formula & symmetry & system & functional & remark & result \\
\hline
Rh$_{3}$CuAl$_{4}$ & No. 47 & Li incorporated on the Cu sublattice (Li$_\text{Cu}$), on 1 of 4 sublattice sites & optPBE-vdW & doubtful: it includes the strain energy of another functional's geometry & energy of substitution -0.15 eV \\
NbCo$_{5}$ & No. 65 & (100) slab, slab thickness = 3.6 Å & hybrid DFT (HSE06) & - & workfunction 4.08 eV \\
ordered Sc$_{0.2}$In$_{0.8}$N & No. 8 & (010) slab, slab thickness = 7.0 Å & PET-OMAD-S (machine-learned potential) & - & E$_{surf}$ 1.44 J m⁻² \\
Sn2Ge2STe3 & R3m & neutral Te vacancy (next to 6 Ge), 32-atom cell & DD-PBE0 & - & calculated maximum gap around the Fermi energy 0.496 eV; calculated energy of the lowest unoccupied state relative to the highest occupied state 0.496 eV \\
InAl2Ga2P3As2 & Cm & - & GFN1-xTB (tight binding) & - & energy of mixing ΔE$_{mix}$ (reference states: InAl$_{4}$P$_{3}$As$_{2}$ and InGa$_{4}$P$_{3}$As$_{2}$, both in space group Imm2) -36.66 meV/atom \\
KTl$_{2}$Br$_{3}$ & No. 12 & Cl incorporated on the Br sublattice (Cl$_\text{Br}$) (site 2 of 2), on 1 of 15 sublattice sites & hybrid DFT (HSE06) & - & calculated maximum gap around the Fermi energy 3.740 eV; calculated energy of the lowest unoccupied state relative to the highest occupied state 3.740 eV \\
yttrium niobate & No. 141 & - & DFT (r2SCAN) & - & enthalpy of formation -3.40 eV/atom \\
Cs2Sr2AsSb & P4mm & neutral Cs-on-Sr antisite, 24-atom cell & hybrid DFT (HSE06) & - & total spin moment m$_{s}$ of the cell 1 Bohr magnetons; maximum local spin moment 0.195 Bohr magnetons \\
SrMoF$_{6}$ & No. 225 & neutral Sr vacancy (V$_\text{Sr}$), 32-atom supercell & TM & - & spin polarization near the Fermi level 97.13 %; total spin moment m$_{s}$ of the cell 6 Bohr magnetons; maximum local spin moment 1.785 Bohr magnetons \\
SnSb$_{2}$Te$_{4}$ & No. 166 & Mo incorporated on the Sn sublattice (Mo$_\text{Sn}$), on 1 of 4 sublattice sites & r2SCAN+rVV10 & doubtful: the moment doesn't fit the electron count, so bands are partly filled on this k-mesh & total spin moment m$_{s}$ of the cell 3.481 Bohr magnetons; maximum local spin moment 2.443 Bohr magnetons \\
Ti3Te2 & I4/mmm & sheet, 3 layers & r2SCAN+D3(BJ) & doubtful & cleavage energy E$_{cl}$ 0.67 J m⁻² \\
Sc$_{2}$CF$_{2}$ & No. 166 & two-dimensional (2D) nanosheet, 3 monolayers & rev-vdW-DF2 & - & cleavage energy E$_{cl}$ 0.22 J m⁻² \\
LuCuSi & No. 194 & Ca incorporated on the Lu sublattice (Ca$_\text{Lu}$), on 1 of 8 sublattice sites & PET-MAD-S 1.6 (machine-learned potential) & - & energy of substitution 0.90 eV \\
HfZr$_{2}$S$_{4}$Se$_{2}$ & No. 164 & As incorporated on the Se sublattice (As$_\text{Se}$), on 1 of 8 sublattice sites & DFT (LDA) & doubtful: the moment doesn't fit the electron count, so bands are partly filled on this k-mesh & total spin moment m$_{s}$ of the cell 0.749 Bohr magnetons; maximum local spin moment 0.125 Bohr magnetons \\
ordered Nb$_{2}$Mn$_{3}$Si$_{0.5}$Ge$_{0.5}$ & No. 164 & - & PET-OMat-S (machine-learned potential) & - & speed of sound (shear waves, polycrystal) 3.118 km/s; Debye temperature from elastic wave velocities 433.4 K \\
CaPtP & P-3m1 & neutral P vacancy, 54-atom cell, from the pure elements & hybrid DFT (HSE06) & doubtful: it includes the strain energy of another functional's geometry & formation energy 2.90 eV \\
Al2C & P-3m1 & Pb substituting for Al, 1 in 18 & r2SCAN+rVV10 & - & average DOS within approximately ±0.4 eV of the Fermi level 0.131 states/eV per atom \\
Zr2TiRuN4 (010) surface & No. 11 & film thickness 8.0 Å & DFT (r2SCAN) & - & average DOS within approximately ±0.2 eV of the Fermi level 0.323 states/eV per atom \\
Ti$_{3}$Co$_{2}$Pd$_{2}$As$_{4}$ & No. 6 & Au incorporated on the Pd sublattice (Au$_\text{Pd}$) (10-fold site), on 1 of 6 sublattice sites & r2SCAN+SOC & - & average DOS within approximately ±0.4 eV of the Fermi level 0.605 states/eV per atom \\
Pb$_{3}$SnSSe$_{3}$ & No. 25 & neutral interstitial S (S$_\text{i}$), 32-atom cell, μ$_{i}$ = μ$_{i}$(pure element) & MACE-MPA-0 (machine-learned potential) & - & formation energy 0.94 eV \\
Y2ScTe2 & P4/mbm & Hf substituting for Y, 1 in 12 & DFT (LDA) & - & average DOS within approximately ±0.4 eV of the Fermi level 0.977 states/eV per atom \\
IrInO$_{4}$ & No. 14 & (001) slab, slab thickness = 5.2 Å & DFT (PBEsol) & - & ionization energy 5.87 eV \\
Pt$_{2}$Sn$_{3}$ & No. 167 & (11-20) slab, slab thickness = 10.2 Å & HISS & - & workfunction 4.31 eV \\
SrRuTeO$_{6}$ & No. 149 & - & r2SCAN+rVV10 & - & V/N 14.0 Å3/atom \\
Rb$_{2}$AgCl$_{7}$ & No. 12 & neutral Rb vacancy (V$_\text{Rb}$), 40-atom supercell & r2SCAN+rVV10 & doubtful: the moment doesn't fit the electron count, so bands are partly filled on this k-mesh & total spin moment m$_{s}$ of the cell 0.500 Bohr magnetons; maximum local spin moment 0.076 Bohr magnetons \\
Ti$_{4}$ZnAlC$_{2}$ & No. 38 & - & hybrid DFT (HSE06) & - & average DOS within approximately ±0.4 eV of the Fermi level 0.391 states/eV per atom \\
Sr2HfS4 & Pbam & (100) surface, 10.9 Å film & HSE12s+SOC & - & electron affinity 3.43 eV \\
ordered Ga$_{0.5}$Al$_{0.5}$As$_{0.25}$Sb$_{0.75}$ & No. 8 & (010) slab, slab thickness = 10.7 Å & DFT (PBEsol) & - & calculated energy gap 0.46 eV \\
PdNi$_{3}$GeSi & No. 156 & - & r2SCAN+rVV10 & doubtful: it includes the strain energy of another functional's geometry & enthalpy of formation -0.37 eV/atom \\
Y$_{3}$UBi$_{4}$ & No. 221 & - & DFT (LDA) & - & V/N 29.5 Å3/atom \\
VMo$_{4}$Ge$_{3}$ & No. 140 & - & DFT (PBEsol) & - & average DOS within approximately ±0.4 eV of the Fermi level 0.632 states/eV per atom; isotropic shear modulus μ (Hill approximation) 112.0 GPa; VRH Young's modulus 288.9 GPa; c$_{11}$ 392.2 GPa; c$_{12}$ 177.0 GPa; c$_{13}$ 138.2 GPa \\
rock salt aluminium phosphide & - & - & DFT (r2SCAN) & doubtful & average DOS within approximately ±0.4 eV of the Fermi level 0.251 states/eV per atom \\